Computed values

optB88-vdW//r2SCAN+rVV10 run on amorphous SiO2 with 4.1 OH/nm², reaction O-H* + Ru(PhEt)(Et-chd) → O-Ru(PhEt)(Et-chd·H)* (Ru(PhEt)(Et-chd) = (1-ethyl-1,4-cyclohexadiene)(ethylbenzene)ruthenium) at a full inhibitor layer of butylphosphonic acid (bound by BuPO3H2 + OH* → PC4H10O3* + H2O; 3.4 per nm²), less one molecule per cell,, 1.45 nm² of surface per supercell (remark: not checked against measurements; a spectator ligand has slipped on or left its metal; an unconfirmed saddle; one patch of a glass that a learned potential made; the slab has a lower form) finished: TS energy relative to separated reactants = 0.20 eV, Ea from the adsorbed state = 1.64 eV, inhibitor-induced shift in transition-state energy (inhibited minus uninhibited surface, each at its best site) = 1.37 eV
rev-vdW-DF2//r2SCAN+rVV10 run on clean (0001) surface of ruthenium, reaction RuCp2 → C10H9Ru* + H* (by C-H scission; RuCp2 = bis(cyclopentadienyl)ruthenium) at a full inhibitor layer of acetylacetone (enol) (bound by Hacac → C5H7O2* + ½ H2; 2.5 per nm²), 1.57 nm² of surface per supercell (remark: not checked against measurements; the inhibitors move aside, over an unknown barrier) finished: TS energy relative to separated reactants = 0.78 eV, Ea from the adsorbed state = 1.49 eV, inhibitor-induced shift in transition-state energy (inhibited minus uninhibited surface, each at its best site) = 2.50 eV, reaction energy from the separated reactants to the adsorbed products = 0.47 eV
rev-vdW-DF2//r2SCAN+rVV10 run on a-Si3N4 with 4.3 NH2/nm² and 4.3 NH/nm², reaction N-H* + HfI4 → N-HfI3* + HI at a full inhibitor layer of acetylacetone (enol) (bound by Hacac + NH2* → C5H7O2* + NH3; 3.4 per nm²), less one molecule per cell,, 1.16 nm² of surface per supercell (remark: not checked against measurements; from a constrained structure, not a true saddle; its edge-sharing tetrahedra may be unusually reactive; one patch of a glass that a learned potential made; the slab has a lower form) finished: TS energy relative to separated reactants = 1.57 eV, Ea from the adsorbed state = 3.01 eV, inhibitor-induced shift in transition-state energy (inhibited minus uninhibited surface, each at its best site) = 2.68 eV